With HSE06 hybrid DFT, we obtain for a zinc–zinc defect pair (Zn(Si)–Zn(Si)) in Si (elemental silicon) (charge 0, spin 1, about D3d symmetry, nucleus: Si with 4 Si at 2.36 Å, 3.83 Å from the atom with the most spin, mean of 6 alike) (remark: the ground state is unsure; probably depends on the cell's size; the isotropic part lacks core polarization) an A_iso(²⁹Si) of -1.80 MHz and an anisotropic HF interaction constant b for ²⁹Si (defined by A∥ = a + 2b) of -1.17 MHz.

Calculations on the band of the O-H stretch of OH bonded to Hf (the 3rd highest in wavenumber of 3 such; one mode per cell) at the reacting site before the step Hf-O-H* + ZrCl4 → Hf-O-ZrCl3* + HCl (earlier: HfCl4 binds at O-H and loses Cl as HCl, then H2O replaces the grafted group's Cl with OH, releasing HCl (three times)) on hydroxylated (101) face of α-cristobalite SiO2 with 4.9 OH nm⁻² present as single silanols (lateral cell size 1.6 nm²) with rev-vdW-DF2 (remark: not checked against measurements) yield an integrated IR absorption intensity per cell, polarised along the surface normal of 18 km/mol.

Calculations on the gas-phase reaction Ru(EtCp)Et(CO)2 → Ru(EtCp)H(CO)2 + C2H4 with transition-state theory on ωB97M(2)//PBE0-D3(BJ) (remark: not checked against measurements) yield a common logarithm of the unimolecular rate coefficient in the high-pressure limit (s⁻¹), 200 °C of -9.0, a common logarithm of the unimolecular rate coefficient in the high-pressure limit (s⁻¹), 300 °C of -5.0 and a common logarithm of the unimolecular rate coefficient in the high-pressure limit (s⁻¹), 400 °C of -2.2.

With DFT-LDA, we obtain for polar orthorhombic (Pca21) HfO2 with Ba on 3.12% of the cation sites and compensating vacancies on 1.56% of the O sites ((001) film at +1% biaxial strain, one quasi-random Hf31BaO63 cell, single domain, axis 1 the long one and 3 along the polarization as counted from fluorite) (remark: not checked against measurements) a piezoelectric tensor component e33 of -1.74 C/m², a piezoelectric tensor component e31 of -1.69 C/m², a piezoelectric tensor component e32 of -1.61 C/m², a piezoelectric tensor component e15 of -0.29 C/m² and a piezoelectric tensor component e24 of 0.55 C/m².

Calculations on the electron-impact fragmentation of W(CO)2(N2) gas into the anion W(CO)2⁻ and the cation N2⁺ with CCSD(T)//ωB97X-D3(BJ) (remark: not checked against measurements; some of this molecule's thresholds have a large triples correction) yield a 0 K thermochemical limit for the reaction of 15.08 eV.

With r2SCAN meta-GGA, we obtain for an O atom (bonded to 2 In and 1 Zn; 3.79 Å from the defect) at an O vacancy holding one H (charge -1; as H on metal; the missing O was bonded to 1 In and 2 Zn; nearest metals Zn at 1.9 Å, Zn at 2.3 Å, Zn at 2.9 Å, In at 2.9 Å and Zn at 3.3 Å) in amorphous phase of In-Ga-Zn-O with 1:1:2 cation stoichiometry (remark: not checked against measurements; a learned potential made the glass; it may ionize in a larger cell; metals trap two of the electrons, and in HSE06 such forms are almost never as stable as charge +1; includes a lasting rearrangement of the glass; without the cell's charged background, about 0.2 eV higher per unit of positive charge; with the core hole its sign may differ) an O 1s binding energy shift without final-state effects, relative to the O average in the defect-free film of -0.64 eV and an initial-state contribution to the O 1s binding energy shift, referenced to the same atom with no defect present of -0.20 eV.

Calculations on polar Pca2₁ HfO2 containing La on 6.25% of cation sites together with compensating O-site vacancies on 1.56% of O sites ((001) film, in-plane biaxial strain -2%, a single quasi-random Hf30La2O63 configuration) with r2SCAN+rVV10 (remark: not checked against measurements) yield a tr(ε^S)/3 (static, relative) of 20.9, an ε⊥ (static, normal to the film plane, fixed strain) of 23.2, a one third of the trace of the optical dielectric tensor of 4.73, a static relative permittivity εr along the long axis a at constant strain of 18.4, a low-frequency dielectric constant along [010], clamped cell of 21.2 and a static dielectric constant along the polar c axis at fixed strain of 23.2.

With HSE06 hybrid DFT, we obtain for a regular Si–O bond near the a-SiO2/a-InGaZnO4 interface (model 2) (0.8 Å into the amorphous SiO2 from interface 2, total charge 0, reaction: Si-O + H2O → Si-OH + H-O) (remark: one path at one site in one model; an end point may not be fully relaxed; more than one step, with one saddle converged; the path dips below its end; not checked against measurements) an activation energy of the reverse reaction of 0.27 eV.

With RPBE, we obtain for tungsten substituted for copper at the (101)[010] symmetrical tilt grain boundary in theta-CuAl2 (A = 0.92 nm² per solute) (remark: not checked against measurements; a lower structure of the clean boundary exists) a Rice-Wang ΔW_sep per solute, most favorable free-surface site on either side of the fracture (< 0 embrittling) of 0.05 eV.

With DD-PBE0, we obtain for V_O in a-In-Ga-O (In:Ga = 3:1) (model 1 (180 atoms/cell)) (remark: a learned potential made the glass; not checked against measurements; corrected for the glass's own relaxation) a thermodynamic (+2/0) level measured downwards from the conduction band minimum, with the site optimized separately for each charge state of -0.10 eV.

With PBEsol + Landauer transport, we obtain for the O interstitial at the Σ5 (210)[001] symmetric tilt GB of CsCl-structured NiAl (solute coverage 5.45 atoms/nm²) (remark: the same calculation in r2SCAN missed its lab check on pure metals' clean boundaries; the solute changed the boundary's structure; may not be converged) a segregation-induced change in GB specific resistance of 0.625 fΩ m², an ASR (area-specific resistance) of 1.41 fΩ m², a R̄ of 59.0 % and a Landauer G/A of 0.4190 ×10¹⁵ S/m².

Calculations on N loss from adsorbed MoNF to give MoF* and N* on β-Mo2N(001) with Mo/N termination with r2SCAN+rVV10//rev-vdW-DF2 (remark: the same calculation in rev-vdW-DF2 missed its lab check; the surface itself rearranges) yield an activation barrier relative to the adsorbed reactant of 1.08 eV.

With ωB97M-V//ωB97X-D3(BJ), we obtain for gaseous Ru(OMe)2 (name: dimethoxoruthenium) (remark: a ground state's spin is unsure) a ΔE for cation relaxation from the neutral equilibrium structure of -0.80 eV.

With CCSD(T)//PBE0-D3(BJ), we obtain for the gas-phase reaction TeEt2 → TeHEt + C2H4 (remark: not checked against measurements) a one-step activation enthalpy at 298 K of 232.9 kJ mol⁻¹.

With r2SCAN meta-GGA, we obtain for a Ga atom (neighbours O at 1.81, 1.82 and 1.84 Å; H at 1.65 Å; nearest metal In at 3.10 Å; 1.65 Å from the defect) at an O vacancy holding one H (charge +1; as H on metal; the missing O was bonded to 1 In, 1 Ga and 1 Zn; nearest metals Ga at 1.8 Å, In at 2.0 Å, Zn at 2.8 Å, In at 3.4 Å and Zn at 3.7 Å) in amorphous phase of In-Ga-Zn-O with 5:1:6 cation stoichiometry (remark: not checked against measurements; a learned potential made the glass; without the cell's charged background, about 0.2 eV higher per unit of positive charge; with the core hole its sign may differ) a Ga 1s binding energy shift without final-state effects, relative to the Ga average in the defect-free film of 0.65 eV and an initial-state contribution to the Ga 1s binding energy shift, referenced to the same atom with no defect present of 0.83 eV.

With r2SCAN+rVV10//rev-vdW-DF2, we obtain for the reaction Si(CH3)3(OC(CH3)(CHC(CH3)(O)))* → Si(CH3)2(OC(CH3)(CHC(CH3)(O)))* + CH3* on Mo(110) (remark: not checked against measurements) a surface reaction energy ΔE, each adsorbate in its own cell of -0.82 eV.

With r2SCAN ΔSCF on r2SCAN+rVV10 geometries, we obtain for an I atom (bonded to Ti of the surface; one of 2 alike) of intact adsorbed SiH2I2 on bare TiN(100) (coverage 0.86 per nm²) (remark: not checked against measurements; partly dissociated, with a bond stretched by over 18%) a ΔBE(I 3d5/2) vs. I bonded to Si in SiH2I2(g) (adsorbate-free surface work function Φ added) of -4.52 eV, a ΔBE_initial(I 3d5/2) vs. I bonded to Si in SiH2I2(g), with Φ of the adsorbate-free surface added of -2.28 eV and a final-state contribution to the I 3d5/2 core-level shift relative to I bonded to Si in gas-phase SiH2I2, with the work function of the adsorbate-free surface added of -2.24 eV.

With RPBE on r2SCAN geometries, we obtain for Mo-for-Ta substitution in amorphous Ru50Ta50 (averaged over sites) (remark: not checked against measurements; a learned potential made the glass; only 2 sites gave a value; sites were chosen for an easy hop of the host's atom) a vacancy binding energy, Eb, with a neighbouring Ta vacancy (positive if attractive) of -0.06 eV and a vacancy exchange barrier with a neighboring Ta vacancy of 1.01 eV.

With PBE0-D3(BJ)/SMD//B3LYP-D4, we obtain for Ge–Ge scission by HF in aqueous media (germanium modeled as the Ge(GeH3)(OH)2–GeH3 cluster) (with 3 extra explicit water molecules and 1 M etchant, via a direct route with no adduct, other than the lowest route identified) (remark: this method missed its lab check; ωB97M-V's barriers for Ge and SiGe are far above those from measured etch rates) a ΔG‡ at 25 °C (maximum rise in G from the reactants or any prior minimum) of 136.5 kJ mol⁻¹.

With RPBE//rev-vdW-DF2, we obtain for the reaction SiCl2* → SiCl* + Cl* on Ni/Si-terminated NiSi(111) an activation barrier relative to the adsorbed reactant of 0.54 eV and a TS energy vs. gas-phase reactant of -1.25 eV.

Calculations on a neutral Si vacancy in Pd2Si (P-62m) (the lowest of the inequivalent Si sites, removed Si referred to the pure element) with r2SCAN+rVV10 on rescaled r2SCAN geometries (remark: not checked against measurements) yield a ΔEf of 2.5 eV.

With r2SCAN+rVV10, we obtain for tetrakis(dimethylamido)hafnium adsorbed on a full inhibitor layer of ethanol (bound by EtOH + OH* → C2H5O* + H2O; 5.9 per nm²) on a-HfO2 (6.7 OH/nm²) (lateral cell area: 1.19 nm²) (remark: one patch of a glass that a learned potential made) a shortest Hf–H distance between the molecule and an inhibitor (Hf in the molecule, H in the inhibitor) of 3.10 angstrom, a z-position of the precursor Hf relative to the top heavy atom of the undisturbed layer of 0.8 angstrom and a net QTAIM (Bader) charge of the adsorbed species of 0.02 e.

With PBE0-D3(BJ)//ωB97X-D3(BJ), we obtain for non-resonant production of the V⁺/F⁻ ion pair by electron impact on gaseous VF (remark: not checked against measurements) a 0 K thermochemical limit for the reaction of 9.07 eV.

Calculations on gaseous IrO⁺ (quintet, cation of: iridium monoxide) with ωB97M-V//ωB97X-D3(BJ) (remark: the singlet is spin-contaminated, so the true gap may differ much) yield an electronic energy of the S = 0 state relative to the S = 2 state of 0.46 eV.